Calculated properties

scandium hafnium ruthenium silicide (Sc₂HfRu₃Si₃) (Amm2, no. 38) by r2SCAN meta-GGA -> Ru–Si nearest-neighbor distance 2.42 Å, Sc–Si nearest-neighbor distance 2.69 Å, Hf–Si nearest-neighbor distance 2.70 Å
titanium aluminum silicide (Ti₂AlSi₂) (P4/mbm, no. 127) by r2SCAN meta-GGA -> nearest-neighbour spacing d(Si–Si) 2.36 Å, Al–Si nearest-neighbor distance 2.54 Å, Ti–Si nearest-neighbor distance 2.56 Å
Mg-Pd-Ag compound Mg₂PdAg (P4/mmm, no. 123) by r2SCAN meta-GGA -> Mg–Pd nearest-neighbor distance 2.74 Å, Mg–Ag nearest-neighbor distance 2.87 Å
BaCaCuGeSi2 (Fmmm) by r2SCAN meta-GGA -> Cu–Si nearest-neighbor distance 2.30 Å, Ge–Si nearest-neighbor distance 2.44 Å, Ca–Ge nearest-neighbor distance 3.27 Å, Ba–Ge nearest-neighbor distance 3.37 Å
MoFe14Ga (Cmmm) by r2SCAN meta-GGA -> nearest-neighbour spacing d(Fe–Fe) 2.45 Å, Fe–Ga nearest-neighbor distance 2.50 Å, Mo–Fe nearest-neighbor distance 2.50 Å
calcium silver gold silicide (CaAgAuSi₂) (I4̄m2, no. 119) by r2SCAN meta-GGA -> nearest-neighbour spacing d(Si–Si) 2.30 Å, Ag–Si nearest-neighbor distance 2.57 Å, Au–Si nearest-neighbor distance 2.57 Å, Ca–Si nearest-neighbor distance 3.24 Å
rubidium lanthanum cerium sulfide (Rb₂LaCeS₄) (P2/m, no. 10) by r2SCAN+rVV10 -> Ce–S nearest-neighbor distance 2.88 Å, La–S nearest-neighbor distance 2.91 Å, Rb–S nearest-neighbor distance 3.35 Å
Sr-Ca-Pt compound Sr₂CaPt (Pnma, no. 62) by r2SCAN meta-GGA -> Ca–Pt nearest-neighbor distance 2.87 Å, Sr–Pt nearest-neighbor distance 3.14 Å
Nd3CoAlS7 (P63) by r2SCAN meta-GGA -> Al–S nearest-neighbor distance 2.22 Å, Co–S nearest-neighbor distance 2.45 Å, Nd–S nearest-neighbor distance 2.85 Å
francium samarium zinc selenide (FrSmZnSe₃) (Cmcm, no. 63) by r2SCAN+rVV10 -> Zn–Se nearest-neighbor distance 2.43 Å, Sm–Se nearest-neighbor distance 2.90 Å, Fr–Se nearest-neighbor distance 3.68 Å
sodium iron osmium oxide (Na₂FeOsO₆) (C2/m, no. 12) by r2SCAN+U -> Os–O nearest-neighbor distance 1.87 Å, Fe–O nearest-neighbor distance 2.00 Å, Na–O nearest-neighbor distance 2.32 Å
calcium manganese iridium oxide (Ca₂MnIrO₆) (P2₁/c, no. 14) by r2SCAN+U -> Ir–O nearest-neighbor distance 1.92 Å, Mn–O nearest-neighbor distance 1.93 Å, Ca–O nearest-neighbor distance 2.30 Å
Hf5CuSb3 (P63/mcm) by r2SCAN meta-GGA -> Hf–Cu nearest-neighbor distance 2.66 Å, nearest-neighbour spacing d(Hf–Hf) 2.86 Å, Hf–Sb nearest-neighbor distance 2.92 Å
NaZn(OH)₃·3H₂O (P1̄, no. 2) by r2SCAN+rVV10 -> O–H nearest-neighbor distance 0.97 Å, Zn–O nearest-neighbor distance 1.95 Å, Na–O nearest-neighbor distance 2.29 Å
V-Mn-Al compound V₆MnAl (Pm3̄, no. 200) by r2SCAN meta-GGA -> nearest-neighbour spacing d(V–V) 2.31 Å, V–Mn nearest-neighbor distance 2.64 Å, V–Al nearest-neighbor distance 2.66 Å
Ba3AsI2 (C2/m) by r2SCAN+rVV10 -> Ba–As nearest-neighbor distance 3.23 Å, Ba–I nearest-neighbor distance 3.45 Å
cesium potassium cadmium oxide (Cs₄K₂Cd₂O) (C2/m, no. 12) by r2SCAN meta-GGA -> K–O nearest-neighbor distance 2.66 Å, Cs–O nearest-neighbor distance 2.86 Å, K–Cd nearest-neighbor distance 3.81 Å
C₅H₆N₆S₄ (P1̄, no. 2) by r2SCAN+rVV10 -> H–N nearest-neighbor distance 1.01 Å, C–H nearest-neighbor distance 1.09 Å, C–N nearest-neighbor distance 1.30 Å, C–S nearest-neighbor distance 1.74 Å
Ca-La-Co compound Ca₂La₂Co (P4/mmm, no. 123) by r2SCAN meta-GGA -> La–Co nearest-neighbor distance 2.68 Å, Ca–Co nearest-neighbor distance 2.98 Å, nearest-neighbour spacing d(Ca–Ca) 3.79 Å
C₁₃H₁₇NO₄ (P1̄, no. 2) by r2SCAN+rVV10 -> H–O nearest-neighbor distance 1.01 Å, H–N nearest-neighbor distance 1.02 Å, C–H nearest-neighbor distance 1.08 Å, C–O nearest-neighbor distance 1.23 Å, nearest-neighbour spacing d(C–C) 1.39 Å
rubidium actinium uranium telluride (Rb₃Ac₃UTe₈) (R3̄m, no. 166) by r2SCAN+rVV10 -> U–Te nearest-neighbor distance 3.11 Å, Ac–Te nearest-neighbor distance 3.32 Å, Rb–Te nearest-neighbor distance 3.65 Å
Yb-Ni-Ga compound YbNiGa₂ (Cmcm, no. 63) by r2SCAN meta-GGA -> Ni–Ga nearest-neighbor distance 2.45 Å, Yb–Ni nearest-neighbor distance 2.80 Å
Ca5In4Ga (P4/mmm) by r2SCAN meta-GGA -> Ca–Ga nearest-neighbor distance 3.20 Å, Ca–In nearest-neighbor distance 3.31 Å
calcium neptunium sulfide (Ca₂NpS₄) (Pbam, no. 55) by r2SCAN meta-GGA -> Np–S nearest-neighbor distance 2.66 Å, Ca–S nearest-neighbor distance 2.85 Å
Ti-Pt-In compound TiPt₄In (Cmcm, no. 63) by r2SCAN meta-GGA -> Ti–Pt nearest-neighbor distance 2.70 Å, Pt–In nearest-neighbor distance 2.72 Å, nearest-neighbour spacing d(Pt–Pt) 2.72 Å
Y-Ga-Al compound Y₅GaAl₂ (I4/mcm, no. 140) by r2SCAN meta-GGA -> nearest-neighbour spacing d(Al–Al) 2.65 Å, Y–Al nearest-neighbor distance 3.09 Å, Y–Ga nearest-neighbor distance 3.22 Å
KDy(C₂O₄)(SO₄)·H₂O (P2₁/c, no. 14) by r2SCAN+rVV10 -> H–O nearest-neighbor distance 0.98 Å, C–O nearest-neighbor distance 1.25 Å, S–O nearest-neighbor distance 1.47 Å, Dy–O nearest-neighbor distance 2.28 Å, K–O nearest-neighbor distance 2.72 Å
cesium zinc vanadium chloride (CsZnVCl₆) (C2, no. 5) by r2SCAN+U+rVV10 -> V–Cl nearest-neighbor distance 2.37 Å, Zn–Cl nearest-neighbor distance 2.43 Å, Cs–Cl nearest-neighbor distance 3.41 Å
Y₅GeS₅ (C2/m, no. 12) by r2SCAN meta-GGA -> Y–S nearest-neighbor distance 2.72 Å, Y–Ge nearest-neighbor distance 2.79 Å
CuZn2Ga (Pmmn) by r2SCAN meta-GGA -> Cu–Zn nearest-neighbor distance 2.56 Å, Cu–Ga nearest-neighbor distance 2.66 Å
CuZnSe2 (R3m) by r2SCAN meta-GGA -> Cu–Se nearest-neighbor distance 2.38 Å, Zn–Se nearest-neighbor distance 2.42 Å
tantalum iron germanide (TaFeGe) (P6̄2m, no. 189) by r2SCAN meta-GGA -> Fe–Ge nearest-neighbor distance 2.42 Å, Ta–Ge nearest-neighbor distance 2.65 Å